Task: estimate the r2SCAN+rVV10 result for trigonal VSn2PtTe8 [P-3m1].
Answer: calculated density 7.210 g cm⁻³, avg. NN distance r_NN 2.839 Å, unit-cell parameter a 4.074 Å, c-axis lattice parameter 24.10 Å and average distance from the Te site to its 3 nearest neighbors 2.841 Å

Q: What does rVV10 give for monoclinic C18H19F2FeN6O3S2 [Cc]?
A: The calculated density is 1.674 g cm⁻³, the avg. NN distance r_NN is 1.199 Å, the lattice angle β of the conventional cell is 91.58 ° and the average distance from the F site to its first coordination shell is 1.379 Å.

Q: What does GGA-PBEsol give for orthorhombic MnPt5Co6 [Cmmm]?
A: The calculated density is 15.07 g cm⁻³, the avg. NN distance r_NN is 2.593 Å, the unit-cell parameter a is 3.725 Å, the b-axis lattice constant is 11.19 Å, the c-axis lattice parameter is 7.319 Å and the average distance from the Pt site to its 12 nearest neighbors is 2.623 Å.

Task: estimate the r²SCAN result for tetragonal Nb2MoRu [P4/mmm].
Answer: calculated density 9.778 g cm⁻³, avg. NN distance r_NN 2.759 Å, unit-cell parameter a 3.194 Å, c-axis lattice parameter 6.375 Å and average distance from the Ru site to its 14 nearest neighbors 2.953 Å

Q: What does GGA-PBEsol give for monoclinic Ag3HfCl7 [Cm]?
A: The calculated density is 4.454 g cm⁻³, the avg. NN distance r_NN is 2.408 Å, the unit-cell parameter a is 8.440 Å, the b-axis lattice constant is 9.550 Å, the c-axis lattice parameter is 7.108 Å and the lattice angle β of the conventional cell is 102.5 °.

Task: estimate the r²SCAN result for tetragonal Ti2Ir3Ni2Al3 [P4mm].
Answer: calculated density 10.79 g cm⁻³, avg. NN distance r_NN 2.565 Å, unit-cell parameter a 2.923 Å, c-axis lattice parameter 15.69 Å and average distance from the Ir site to its 14 nearest neighbors 2.801 Å

Q: What does r²SCAN give for tetragonal PbCdSe2 [P4/mmm]?
A: The calculated density is 8.162 g cm⁻³, the avg. NN distance r_NN is 3.146 Å, the unit-cell parameter a is 3.675 Å, the c-axis lattice parameter is 14.39 Å and the average distance from the Cd site to its 10 nearest neighbors is 3.180 Å.

Q: What does r²SCAN give for orthorhombic HfTiVN4 [Cmc2_1]?
A: The calculated density is 7.911 g cm⁻³, the avg. NN distance r_NN is 1.978 Å, the unit-cell parameter a is 2.932 Å, the b-axis lattice constant is 9.614 Å, the c-axis lattice parameter is 9.929 Å and the average distance from the Hf site to its 6 nearest neighbors is 2.204 Å.

Q: What does r²SCAN give for tetragonal Li3GaTe4 [I-42m]?
A: The calculated density is 4.262 g cm⁻³, the avg. NN distance r_NN is 2.663 Å, the unit-cell parameter a is 5.671 Å and the c-axis lattice parameter is 14.56 Å.

Q: What does r²SCAN give for Ir2Ta [Pnma]?
A: The calculated density is 20.47 g cm⁻³, the avg. NN distance r_NN is 2.702 Å, the unit-cell parameter a is 5.563 Å, the b-axis lattice constant is 3.941 Å, the c-axis lattice parameter is 8.367 Å and the average distance from the Ta site to its 12 nearest neighbors is 2.803 Å.

Task: estimate the HSE result for orthorhombic Li3CuI4 [Amm2].
Answer: calculated density 3.905 g cm⁻³, avg. NN distance r_NN 2.701 Å, unit-cell parameter a 4.450 Å, b-axis lattice constant 8.939 Å, c-axis lattice parameter 12.66 Å and average distance from the Cu site to its 4 nearest neighbors 2.671 Å

Q: What does r²SCAN give for orthorhombic MgRuIn [Amm2]?
A: The calculated density is 7.812 g cm⁻³, the avg. NN distance r_NN is 2.767 Å, the unit-cell parameter a is 4.415 Å, the b-axis lattice constant is 3.362 Å, the c-axis lattice parameter is 13.76 Å and the average distance from the In site to its 10 nearest neighbors is 2.848 Å.

Task: estimate the r²SCAN result for SrLuF5 [C2/c].
Answer: calculated density 6.401 g cm⁻³, avg. NN distance r_NN 2.266 Å, unit-cell parameter a 4.259 Å, b-axis lattice constant 15.52 Å, c-axis lattice parameter 5.622 Å and lattice angle β of the conventional cell 93.11 °

Q: What does r²SCAN give for Pt5O8 [F-43m]?
A: The calculated density is 10.49 g cm⁻³, the avg. NN distance r_NN is 2.067 Å, the unit-cell parameter a is 8.872 Å and the average distance from the Pt site to its first coordination shell is 2.080 Å.

Task: estimate the r2SCAN+rVV10 result for orthorhombic Nb2WReTe8 [Pmm2].
Answer: calculated density 8.289 g cm⁻³, avg. NN distance r_NN 2.738 Å, unit-cell parameter a 3.645 Å, b-axis lattice constant 13.86 Å, c-axis lattice parameter 6.252 Å and average distance from the Te site to its 3 nearest neighbors 2.754 Å

Q: What does r²SCAN give for orthorhombic Cu3AsS4 [Amm2]?
A: The calculated density is 4.440 g cm⁻³ and the avg. NN distance r_NN is 2.260 Å.
As measured, Cu3AsS4 (orthorhombic, Pmn21) has a density of 4.37 g/cm³ (experimental).

Task: estimate the r²SCAN result for cubic HfWMn4 [F-43m].
Answer: calculated density 12.50 g cm⁻³, avg. NN distance r_NN 2.518 Å, unit-cell parameter a 6.763 Å and average distance from the Hf site to its 16 nearest neighbors 2.834 Å

Q: What does r²SCAN give for rhombohedral TaPd2Au [R-3m]?
A: The calculated density is 15.02 g cm⁻³, the avg. NN distance r_NN is 2.783 Å, the unit-cell parameter a is 2.867 Å, the c-axis lattice parameter is 27.52 Å and the average distance from the Ta site to its 12 nearest neighbors is 2.811 Å.

Q: What does r2SCAN+D3(BJ) give for orthorhombic TaTe2 [Fmm2]?
A: The calculated density is 8.765 g cm⁻³, the avg. NN distance r_NN is 2.789 Å, the unit-cell parameter a is 3.696 Å, the b-axis lattice constant is 14.08 Å, the c-axis lattice parameter is 6.352 Å and the average distance from the Te site to its 3 nearest neighbors is 2.792 Å.
In the lab, TaTe2 (phase not stated) shows a density of 9.4 g/cm³ (monoclinic).

Q: What does r²SCAN give for La4Al3Cd [C2/m]?
A: The calculated density is 5.722 g cm⁻³, the avg. NN distance r_NN is 3.029 Å, the unit-cell parameter a is 7.923 Å, the b-axis lattice constant is 9.458 Å, the c-axis lattice parameter is 5.801 Å and the lattice angle β of the conventional cell is 90.17 °.

Task: estimate the r²SCAN result for rhombohedral Ca3CrO6 [R3].
Answer: calculated density 3.546 g cm⁻³, avg. NN distance r_NN 1.969 Å, unit-cell parameter a 5.629 Å, c-axis lattice parameter 13.73 Å and average distance from the Ca site to its first coordination shell 2.361 Å

Q: What does HSE give for monoclinic CoPS [P2_1/c]?
A: The calculated density is 5.085 g cm⁻³, the avg. NN distance r_NN is 2.168 Å, the unit-cell parameter a is 5.543 Å, the b-axis lattice constant is 5.377 Å, the c-axis lattice parameter is 5.513 Å and the lattice angle β of the conventional cell is 104.2 °.
Measurements on CoPS (pyrite-type derivative, tetragonal) find a density of 5.08 g/cm³ (298 K, X-ray density).

Task: estimate the r²SCAN result for YIn5AlN7 [R3m].
Answer: calculated density 7.582 g cm⁻³, avg. NN distance r_NN 2.295 Å, unit-cell parameter a 3.274 Å, c-axis lattice parameter 55.79 Å and average distance from the In site to its 6 nearest neighbors 2.329 Å

Q: What does HSE give for Mg2CdZnS4 [Cm] (Cm order)?
A: The calculated density is 3.258 g cm⁻³, the avg. NN distance r_NN is 2.410 Å, the unit-cell parameter a is 6.937 Å, the b-axis lattice constant is 12.00 Å, the c-axis lattice parameter is 13.23 Å and the lattice angle β of the conventional cell is 99.97 °.